[DFT (r2SCAN)] Al₇InN₈ (Cm), Fe substituting for In (FeIn), ordered alloy: distance from the Fe atom to its nearest neighbour, N (charge +1) = 1.88 Å, displacement of the Fe atom from the lattice site (charge +1) = 0.02 Å, distance from the Fe atom to its nearest neighbour, N (charge 0) = 1.96 Å, displacement of the Fe atom from the lattice site (charge 0) = 0.01 Å, distance from the Fe atom to its nearest neighbour, N (charge -1) = 2.02 Å, displacement of the Fe atom from the lattice site (charge -1) = 0.04 Å